Computed values

* H-terminated Si(001)-(2×1), neutral Te atom on Si's site, periodic surface cell, 2.36 nm²: r2SCAN+rVV10 mean length of the Te atom's bonds to the host (in the ninth atomic layer) 2.67 Å, mean length of the Te atom's bonds to the host (in the top atomic layer, without that site's H) 2.64 Å